DFT results

crystal; system; method; remark; ΔE_seg (reference: most stable solute site in bulk Cu, negative = segregation favored) [eV]
Zr transport along the Σ9 (221) symmetric [1-10]-tilt grain boundary in face-centered cubic Cu; -; r2SCAN; this method missed its lab check; -0.95
O diffusion along the coincidence interface of Cu(111) with Al-terminated wurtzite AlN(0001); 13:9 coincidence cell, rotation angle 13.9°, AlN strained by -2.2% and -2.2%; RPBE; "the same calculation in r2SCAN missed its lab check; an idealized interface"; -2.56
diffusion of Zn along the Cu(111)–β-Si3N4(0001) coincidence boundary; 9:1 coincidence cell, rotation angle 0°, Si3N4 strained by -0.3% and -0.3%; RPBE; "the same calculation in r2SCAN missed its lab check; an idealized interface"; -0.11